With r2SCAN shifted to the HSE06 gap, we obtain for ordered Ba0.5Sr0.5O (space group R-3m, rhombohedral) a threshold energy for direct absorption of 1 per micrometer of 4.01 eV, a calculated E_onset − Eg of 0.02 eV, a threshold energy for direct absorption of 10 per micrometer of 4.76 eV, a linear absorption coefficient (direct transitions, 589 nm) of 0.00 per μm and a theoretical maximum power conversion efficiency of a 0.5 μm thick solar cell from direct absorption of 0.0 %.
Calculations on As1 K1 O3 (space group Pbcn, orthorhombic) with r2SCAN shifted to the HSE06 gap yield a threshold energy for direct absorption of 1 per micrometer of 5.68 eV, a calculated E_onset − Eg of 0.36 eV, a threshold energy for direct absorption of 10 per micrometer of 6.29 eV, a linear absorption coefficient (direct transitions, 589 nm) of 0.00 per μm and a theoretical maximum power conversion efficiency of a 0.5 μm thick solar cell from direct absorption of 0.0 %.